Relaxed structures from a DFT study of Bi on Si's site next to interstitial Ni in Si (Fd-3m)

They can include metastable forms and reference structures, such as a clean host or a free molecule. Learned potentials proposed many of the starting structures, and made any amorphous part.

A periodic cell (BiNiSi215, net moment 1 μB), relaxed in HSE06:
217
Lattice="16.3327 0 0 0 0 16.3327 0 -16.3327 0" pbc="T T T"
Si 0.682 -15.627 0.687
Si 6.119 -15.649 0.683
Si 11.583 -15.647 0.666
Si 3.403 -12.928 0.682
Si 8.844 -12.925 0.682
Si 14.292 -12.908 0.693
Si 0.684 -10.21 0.681
Si 6.11 -10.223 0.684
Si 11.564 -10.209 0.686
Si 3.407 -7.488 0.68
Si 8.807 -7.524 0.689
Si 14.289 -7.495 0.678
Si 0.69 -4.767 0.668
Si 6.119 -4.765 0.683
Si 3.402 -2.037 0.681
Si 8.829 -2.038 0.684
Si 14.415 -1.89 0.811
Si 11.335 -4.984 0.914
Si 4.76 -14.29 2.044
Si 10.213 -14.285 2.036
Si 15.644 -14.28 2.048
Si 2.041 -11.57 2.043
Si 7.482 -11.571 2.045
Si 10.202 -8.854 2.048
Si 4.761 -8.849 2.043
Si 15.653 -8.85 2.043
Si 2.044 -6.126 2.039
Si 7.477 -6.127 2.045
Si 4.762 -3.4 2.042
Si 2.036 -0.676 2.038
Si 7.478 -0.676 2.047
Si 12.928 -11.558 2.052
Si 12.936 -6.187 2.102
Si 10.144 -3.382 2.105
Si 15.681 -3.414 2.053
Si 12.917 -0.64 2.09
Si 3.399 -15.652 3.403
Si 8.852 -15.65 3.398
Si 14.29 -15.626 3.432
Si 0.68 -12.927 3.406
Si 6.123 -12.932 3.405
Si 11.568 -12.925 3.406
Si 3.401 -10.209 3.403
Si 8.842 -10.214 3.408
Si 14.292 -10.206 3.41
Si 0.679 -7.484 3.399
Si 6.12 -7.489 3.406
Si 11.56 -7.524 3.443
Si 3.404 -4.764 3.402
Si 8.81 -4.769 3.44
Si 14.288 -4.76 3.402
Si 0.694 -2.042 3.413
Si 6.119 -2.04 3.407
Si 11.566 -2.038 3.42
Si 2.04 -14.291 4.764
Si 7.488 -14.291 4.761
Si 12.925 -14.274 4.782
Si 4.763 -11.569 4.763
Si 10.205 -11.571 4.768
Si 15.653 -11.567 4.766
Si 12.931 -8.87 4.792
Si 2.04 -8.847 4.761
Si 7.484 -8.847 4.765
Si 4.761 -6.126 4.765
Si 10.205 -6.127 4.773
Si 15.651 -6.124 4.76
Si 2.05 -3.404 4.771
Si 7.461 -3.4 4.789
Si 12.93 -3.403 4.771
Si 4.761 -0.678 4.764
Si 10.202 -0.676 4.771
Si 15.652 -0.681 4.764
Si 0.681 -15.653 6.124
Si 6.128 -15.652 6.122
Si 11.566 -15.649 6.131
Si 3.403 -12.93 6.123
Si 8.845 -12.932 6.127
Si 14.292 -12.924 6.131
Si 0.682 -10.206 6.123
Si 6.124 -10.209 6.125
Si 11.565 -10.223 6.139
Si 3.402 -7.488 6.124
Si 8.844 -7.489 6.13
Si 14.291 -7.484 6.125
Si 0.682 -4.765 6.123
Si 6.112 -4.768 6.137
Si 11.567 -4.765 6.13
Si 3.407 -2.041 6.127
Si 8.842 -2.04 6.13
Si 14.292 -2.04 6.127
Si 4.768 -14.289 7.481
Si 10.205 -14.29 7.49
Si 15.653 -14.291 7.485
Si 2.043 -11.568 7.483
Si 7.486 -11.569 7.487
Si 12.929 -11.576 7.489
Si 4.764 -8.847 7.485
Si 10.206 -8.849 7.488
Si 15.655 -8.843 7.481
Si 2.043 -6.126 7.483
Si 7.485 -6.126 7.489
Si 12.931 -6.126 7.485
Si 4.761 -3.402 7.488
Si 10.208 -3.4 7.488
Si 15.655 -3.404 7.482
Si 2.045 -0.679 7.482
Si 7.486 -0.678 7.488
Si 12.93 -0.679 7.487
Si 3.41 -15.652 8.84
Si 14.29 -15.649 8.846
Si 0.684 -12.931 8.842
Si 6.126 -12.93 8.847
Si 11.567 -12.928 8.846
Si 3.404 -10.208 8.846
Si 8.847 -10.209 8.849
Si 14.295 -10.214 8.829
Si 0.684 -7.486 8.843
Si 6.126 -7.488 8.848
Si 11.57 -7.488 8.843
Si 3.41 -4.767 8.84
Si 8.848 -4.764 8.846
Si 14.296 -4.766 8.84
Si 0.688 -2.043 8.839
Si 6.123 -2.041 8.843
Si 11.568 -2.037 8.848
Si 8.847 -15.652 8.85
Si 2.052 -14.289 10.198
Si 7.486 -14.291 10.21
Si 12.928 -14.282 10.202
Si 4.766 -11.568 10.207
Si 10.207 -11.57 10.209
Si 15.657 -11.563 10.195
Si 12.929 -8.869 10.184
Si 2.044 -8.846 10.206
Si 7.488 -8.847 10.209
Si 4.767 -6.126 10.207
Si 10.21 -6.126 10.206
Si 15.655 -6.126 10.202
Si 2.058 -3.402 10.191
Si 7.479 -3.404 10.199
Si 12.936 -3.403 10.197
Si 4.768 -0.679 10.205
Si 10.211 -0.676 10.213
Si 15.658 -0.681 10.196
Si 14.3 -7.524 11.532
Si 0.704 -4.766 11.545
Si 0.698 -15.661 11.552
Si 6.125 -15.653 11.569
Si 11.562 -15.627 11.567
Si 3.408 -12.931 11.566
Si 8.843 -12.927 11.569
Si 14.292 -12.915 11.553
Si 0.687 -10.212 11.563
Si 6.126 -10.206 11.568
Si 11.569 -10.21 11.566
Si 3.407 -7.486 11.566
Si 8.851 -7.484 11.57
Si 6.127 -4.765 11.568
Si 11.582 -4.767 11.559
Si 3.411 -2.043 11.562
Si 8.837 -2.042 11.556
Si 14.294 -2.037 11.552
Si 4.765 -14.291 12.93
Si 10.201 -14.28 12.938
Si 15.699 -14.254 12.884
Si 2.054 -11.563 12.925
Si 7.483 -11.567 12.93
Si 12.932 -11.566 12.927
Si 15.658 -8.856 12.925
Si 4.769 -8.843 12.928
Si 10.207 -8.85 12.929
Si 12.927 -6.185 12.875
Si 2.047 -6.126 12.927
Si 7.489 -6.124 12.931
Si 4.767 -3.404 12.927
Si 10.197 -3.414 12.901
Si 15.696 -3.382 12.886
Si 2.054 -0.681 12.924
Si 7.485 -0.681 12.93
Si 12.968 -0.626 12.884
Si 14.483 -4.959 14.1
Si 11.439 -1.89 14.167
Si 3.404 -15.649 14.292
Si 8.817 -15.626 14.292
Si 14.324 -15.532 14.258
Si 0.697 -12.915 14.29
Si 6.118 -12.924 14.29
Si 11.557 -12.908 14.29
Si 3.42 -10.214 14.288
Si 8.839 -10.206 14.291
Si 14.294 -10.211 14.288
Si 0.717 -7.524 14.283
Si 6.124 -7.484 14.291
Si 11.571 -7.495 14.293
Si 3.409 -4.766 14.287
Si 8.848 -4.76 14.294
Si 0.698 -2.037 14.288
Si 6.123 -2.04 14.29
Ni 13.371 -0.993 15.211
Si 10.148 -6.187 15.646
Si 2.052 -3.403 15.646
Si 15.699 -0.626 15.614
Si 2.048 -14.282 15.654
Si 7.468 -14.274 15.658
Si 12.932 -14.245 15.651
Si 4.761 -11.576 15.653
Si 10.198 -11.558 15.655
Si 15.655 -11.566 15.651
Si 2.066 -8.869 15.653
Si 7.458 -8.87 15.652
Si 12.929 -8.857 15.653
Si 15.707 -6.185 15.655
Si 4.764 -6.126 15.651
Bi 12.905 -3.569 15.677
Si 7.479 -3.403 15.653
Si 4.763 -0.679 15.653
Si 10.16 -0.64 15.666

A periodic cell (BiNiSi215, charge +1), relaxed in HSE06:
217
Lattice="16.3327 0 0 0 0 16.3327 0 -16.3327 0" pbc="T T T"
Si 0.683 -15.624 0.692
Si 6.118 -15.649 0.683
Si 11.582 -15.643 0.667
Si 3.404 -12.929 0.683
Si 8.843 -12.928 0.682
Si 14.293 -12.909 0.694
Si 0.684 -10.21 0.681
Si 6.113 -10.221 0.685
Si 11.563 -10.21 0.687
Si 3.407 -7.489 0.68
Si 8.806 -7.524 0.692
Si 14.286 -7.5 0.676
Si 0.697 -4.765 0.668
Si 6.118 -4.765 0.683
Si 3.403 -2.037 0.683
Si 8.824 -2.042 0.684
Si 14.417 -1.9 0.815
Si 11.363 -4.952 0.887
Si 4.76 -14.29 2.046
Si 10.21 -14.287 2.039
Si 2.041 -11.57 2.044
Si 7.482 -11.572 2.046
Si 4.762 -8.851 2.044
Si 10.2 -8.857 2.05
Si 15.655 -8.85 2.045
Si 2.046 -6.128 2.042
Si 7.473 -6.128 2.047
Si 4.761 -3.4 2.044
Si 2.039 -0.675 2.04
Si 7.477 -0.675 2.049
Si 15.645 -14.278 2.051
Si 12.927 -11.56 2.053
Si 12.939 -6.183 2.101
Si 10.143 -3.38 2.106
Si 15.69 -3.417 2.062
Si 12.915 -0.641 2.093
Si 3.401 -15.651 3.404
Si 8.849 -15.65 3.401
Si 14.294 -15.624 3.434
Si 0.682 -12.926 3.409
Si 6.123 -12.932 3.405
Si 11.568 -12.928 3.406
Si 3.401 -10.209 3.404
Si 8.84 -10.215 3.409
Si 14.292 -10.206 3.41
Si 0.682 -7.485 3.401
Si 6.119 -7.491 3.408
Si 11.558 -7.524 3.443
Si 3.404 -4.764 3.404
Si 8.808 -4.774 3.442
Si 14.288 -4.758 3.409
Si 0.699 -2.04 3.419
Si 6.119 -2.041 3.408
Si 11.566 -2.042 3.426
Si 2.041 -14.291 4.765
Si 7.487 -14.291 4.763
Si 12.924 -14.276 4.782
Si 4.763 -11.569 4.764
Si 10.204 -11.572 4.768
Si 15.654 -11.568 4.767
Si 12.932 -8.867 4.79
Si 2.042 -8.848 4.763
Si 7.483 -8.849 4.767
Si 4.761 -6.127 4.766
Si 10.203 -6.128 4.777
Si 15.654 -6.125 4.762
Si 2.053 -3.405 4.773
Si 7.462 -3.399 4.787
Si 12.93 -3.403 4.776
Si 4.762 -0.678 4.765
Si 10.2 -0.675 4.773
Si 15.654 -0.681 4.768
Si 0.683 -15.652 6.126
Si 6.127 -15.652 6.123
Si 11.566 -15.649 6.132
Si 3.404 -12.93 6.124
Si 8.844 -12.932 6.127
Si 14.293 -12.925 6.132
Si 0.683 -10.207 6.124
Si 6.123 -10.21 6.126
Si 11.565 -10.221 6.137
Si 3.402 -7.489 6.124
Si 8.842 -7.491 6.131
Si 14.292 -7.485 6.125
Si 0.684 -4.765 6.124
Si 6.114 -4.769 6.136
Si 11.566 -4.765 6.132
Si 3.408 -2.041 6.128
Si 8.842 -2.041 6.131
Si 14.294 -2.039 6.129
Si 4.768 -14.289 7.482
Si 10.204 -14.29 7.49
Si 15.654 -14.291 7.486
Si 2.044 -11.569 7.484
Si 7.485 -11.569 7.487
Si 12.93 -11.576 7.489
Si 10.206 -8.851 7.488
Si 4.764 -8.848 7.486
Si 15.656 -8.845 7.481
Si 2.044 -6.127 7.483
Si 7.484 -6.127 7.489
Si 12.931 -6.127 7.486
Si 4.762 -3.402 7.488
Si 10.206 -3.4 7.489
Si 15.657 -3.404 7.482
Si 2.046 -0.679 7.483
Si 7.484 -0.678 7.488
Si 12.93 -0.678 7.487
Si 3.41 -15.652 8.84
Si 8.845 -15.651 8.849
Si 14.291 -15.65 8.846
Si 0.684 -12.931 8.842
Si 6.126 -12.93 8.846
Si 11.567 -12.928 8.846
Si 3.405 -10.21 8.845
Si 8.846 -10.209 8.849
Si 14.295 -10.214 8.831
Si 0.686 -7.489 8.842
Si 6.126 -7.489 8.848
Si 11.57 -7.489 8.843
Si 3.41 -4.769 8.84
Si 8.846 -4.764 8.845
Si 14.296 -4.767 8.839
Si 0.688 -2.044 8.838
Si 6.122 -2.041 8.842
Si 11.567 -2.037 8.846
Si 2.053 -14.289 10.197
Si 7.484 -14.291 10.208
Si 12.929 -14.284 10.202
Si 4.766 -11.569 10.206
Si 10.206 -11.57 10.208
Si 15.658 -11.564 10.196
Si 12.928 -8.869 10.185
Si 2.045 -8.848 10.205
Si 7.487 -8.848 10.208
Si 4.767 -6.127 10.206
Si 10.208 -6.128 10.204
Si 15.657 -6.128 10.198
Si 2.058 -3.402 10.192
Si 7.476 -3.405 10.197
Si 12.936 -3.403 10.192
Si 4.767 -0.679 10.204
Si 10.21 -0.675 10.211
Si 15.66 -0.681 10.194
Si 0.7 -15.662 11.549
Si 14.302 -7.525 11.531
Si 0.707 -4.771 11.542
Si 14.294 -2.041 11.548
Si 6.124 -15.652 11.567
Si 11.558 -15.624 11.566
Si 3.408 -12.931 11.566
Si 8.841 -12.926 11.567
Si 14.292 -12.918 11.553
Si 0.688 -10.213 11.562
Si 6.126 -10.207 11.567
Si 11.569 -10.21 11.566
Si 3.408 -7.489 11.564
Si 8.849 -7.485 11.568
Si 6.126 -4.765 11.566
Si 11.582 -4.765 11.553
Si 3.411 -2.044 11.561
Si 8.831 -2.04 11.55
Si 4.764 -14.291 12.929
Si 10.199 -14.278 12.937
Si 15.701 -14.257 12.881
Si 2.054 -11.564 12.925
Si 7.482 -11.568 12.929
Si 12.932 -11.567 12.926
Si 15.659 -8.859 12.923
Si 4.769 -8.845 12.927
Si 10.205 -8.85 12.928
Si 12.924 -6.185 12.874
Si 2.051 -6.128 12.926
Si 7.488 -6.125 12.928
Si 4.767 -3.404 12.926
Si 10.188 -3.417 12.893
Si 15.699 -3.381 12.884
Si 2.056 -0.681 12.922
Si 7.482 -0.681 12.928
Si 12.968 -0.627 12.881
Si 14.468 -4.944 14.115
Si 11.435 -1.9 14.165
Si 3.404 -15.65 14.292
Si 8.816 -15.624 14.289
Si 14.323 -15.529 14.259
Si 0.697 -12.918 14.29
Si 6.118 -12.925 14.289
Si 11.556 -12.909 14.289
Si 3.419 -10.214 14.287
Si 8.84 -10.206 14.291
Si 14.295 -10.212 14.287
Si 0.719 -7.525 14.28
Si 6.124 -7.485 14.29
Si 11.574 -7.5 14.296
Si 3.41 -4.767 14.286
Si 8.841 -4.758 14.295
Si 0.702 -2.041 14.289
Si 6.12 -2.039 14.289
Ni 13.377 -1.001 15.206
Si 10.149 -6.183 15.644
Si 2.058 -3.403 15.647
Si 15.701 -0.627 15.615
Si 2.048 -14.284 15.654
Si 7.467 -14.276 15.658
Si 12.931 -14.244 15.652
Si 4.761 -11.576 15.653
Si 10.197 -11.56 15.655
Si 15.657 -11.567 15.651
Si 2.065 -8.869 15.655
Si 7.46 -8.867 15.65
Si 12.929 -8.863 15.653
Si 15.708 -6.185 15.659
Si 4.764 -6.127 15.651
Bi 12.912 -3.549 15.67
Si 7.473 -3.403 15.652
Si 4.763 -0.678 15.653
Si 10.157 -0.641 15.667
